| Compound | Space group | Case | Functional | Remark | Result |
|---|---|---|---|---|---|
| amorphous SiO2 with 4.1 OH per nm² | - | reaction O-H* + O-Si(nPr)(OMe)2* → (O)2Si(nPr)(OMe)* + MeOH (later ligand exchange; following O-H* + Si(nPr)(OMe)3 → O-Si(nPr)(OMe)2* + MeOH; the grafted Si is bonded to one O of the surface), 1.45 nm² cell | transition-state theory on HSE06-D3(BJ)//r²SCAN+rVV10 | r2SCAN+rVV10 missed its lab check on barriers; one patch of a glass that a learned potential made | decadic logarithm of the kinetic constant for passing over the barrier, k in s⁻¹, at 100 °C -5.3; decadic logarithm of the kinetic constant for passing over the barrier, k in s⁻¹, at 200 °C -1.8; decadic logarithm of the kinetic constant for passing over the barrier, k in s⁻¹, at 300 °C 0.4; decadic logarithm of the kinetic constant for passing over the barrier, k in s⁻¹, at 400 °C 2.0 |
| H-passivated Si₀.₇₅Ge₀.₂₅(001)-2×1, except at the reaction site | - | reaction Ge2H6(g) → GeH3* + GeH3* (dissociative adsorption) at the two atoms of one dimer (bare Si and bare Si), 2.41 nm² cell | transition-state theory on HSE06-D3(BJ)//r²SCAN+rVV10 | r2SCAN+rVV10 missed its lab check on barriers; a lower path may exist; a structure isn't fully relaxed; one random arrangement of the alloy | base-10 logarithm of the rate constant (s⁻¹) at 800 °C, with the adsorbed state as the initial state 9.2; base-10 logarithm of the rate constant (s⁻¹) at 1000 °C, with the adsorbed state as the initial state 9.9 |
| gallium monoarsenide | F4̄3m | ordered alloy with Bi on 1 of 8 As sites, neutral Ga8As7Bi cell of symmetry F-43m, in tension along [111], other stresses relaxed | HSE06 on r²SCAN geometries | on a coarse k-mesh that may miss the band edges | HOMO–LUMO gap at the maximum r2SCAN stress (zero if the dopant introduces carriers) 0.00 eV |
| all-amorphous ZrO₂-on-Al₂O₃ stack | - | O atom (bonded to 2 Al at 1.80 to 1.83 Å and 1 Zr at 2.17 Å; 4.7 Å from the defect's centre; 0.1 Å into the amorphous ZrO2 from the interface) at an O vacancy (charge +2; 0.9 Å into the amorphous Al2O3 from the interface) in a stack | r²SCAN ΔSCF on HSE06 geometries | atoms' shifts narrowly missed their lab check; one small model of the interface; includes a wider rearrangement of the stack; atoms move off their sites | core-level shift (CLS) of O 1s from its mean binding energy inside the pristine (defect-free) amorphous ZrO₂ 1.34 eV |
| wurtzite gallium mononitride | - | complex of a substitutional Mn impurity at the Ga site and a substitutional Ca impurity at the Ga site, charge 0, spin 3/2, about Cs symmetry, nucleus: Ca with 4 N at 2.21 to 2.29 Å, part of the defect, 3.17 Å from the atom with the most spin | r²SCAN on HSE06 geometries | - | ⁴³Ca quadrupolar coupling constant C_Q -1.41 MHz; net unpaired spin inside the atomic Voronoi polyhedron 0.003 electrons |
| hexagonal boron nitride | - | complex of H at an interstitial site and a substitutional O impurity at the N site, at the measured lattice, charge +1, spin 1/2, about Cs symmetry, nucleus: B with 3 N at 1.44 to 1.46 Å, 2.35 Å from the atom with the most spin, mean of 2 alike | r²SCAN on HSE06 geometries | in a test radical the isotropic part was over 25% off the all-electron value | isotropic hyperfine parameter a for ¹¹B -4.20 MHz; A_dip(¹¹B) (A∥ = A_iso + 2A_dip) 1.17 MHz |
| F-doped (112̄3)[11̄00] symmetric tilt grain boundary in hcp Ru | - | substituting for Ru, 3.63 solute atoms per nm² | r²SCAN + Landauer transport | this method missed its lab check on pure metals' clean boundaries; the solute changed the boundary's structure; may not be converged | solute-induced increase in specific grain boundary resistance 0.165 fΩ m²; RA 0.814 fΩ m²; mean probability of electron backscattering at the interface 58.7 %; area-normalised Landauer conductance, G/A 0.7202 ×10¹⁵ S/m² |
| gaseous SnHI2 | - | name: hydridodiiodotin | binary-encounter-Bethe (BEB) theory on G0W0 levels//ωB97X-D3(BJ) | not checked against measurements | total electron-impact ionization cross section Q_ion(70 eV) 15.7 Å²; total electron-impact ionization cross section Q_ion(100 eV) 14.1 Å²; total electron-impact ionization cross section Q_ion(200 eV) 9.99 Å²; total electron-impact ionization cross section Q_ion(500 eV) 5.38 Å²; total electron-impact ionization cross section Q_ion(1000 eV) 3.14 Å² |
| all-amorphous Al₂O₃-on-InGaZnO₄ stack | - | O atom (bonded to 1 Ga at 1.84 Å, 1 Zn at 2.04 Å and 1 In at 2.16 Å; 2.7 Å from the defect's centre; 1.7 Å into the amorphous InGaZnO4 from the interface) at an O vacancy (charge 0; 3.9 Å into the amorphous InGaZnO4 from the interface) in a stack | HSE06 | one small model of the interface; includes a wider rearrangement of the stack | IAO partial charge on O in the ground state -0.90 e |
| 4H-carborundum | - | complex of a substitutional vanadium impurity at the Si site and a Si antisite on the C site, 4H polytype, charge +2, spin 1/2, on the hexagonal site of C and the hexagonal site of Si, about Cs symmetry, nucleus: C with 4 Si at 1.89 to 1.95 Å and 1 V at 2.14 Å, 2.14 Å from the atom with the most spin, mean of 2 alike | HSE06 | - | ¹³C hyperfine A-tensor eigenvalue closest to zero 0.67 MHz; principal ¹³C hyperfine coupling constant of intermediate magnitude -7.10 MHz; largest-magnitude principal component of the carbon-13 HFC tensor -9.34 MHz; core spin-polarisation contribution to the ¹³C Fermi contact term -2.64 MHz |
| Mo5Si3 | I4/mcm | W5Si3-type structure, in tension along [001], other stresses relaxed | PBEsol | not checked against measurements; in r2SCAN an instability sets in before the peak | critical engineering strain ε_c at peak tensile stress 37.5 % |
| amorphous Si3N4 with 4.3 NH2 and 4.3 NH per nm² | - | band of the symmetric N-H stretch of weakly hydrogen-bonded NH2 bonded to Si (one mode per cell) at the reacting site after the step N-H* + Hf(NMe2)4 → N-Hf(NMe2)3* + HNMe2, 1.2 nm² cell | r²SCAN+rVV10 | such values missed their lab check in r2SCAN+rVV10; one small patch, and a learned potential made the glass; the product may have lower forms | band position (harmonic approximation) 3462 cm-1; vibrational wavenumber in the harmonic approximation with hydrogen exchanged for deuterium 2503 cm-1 |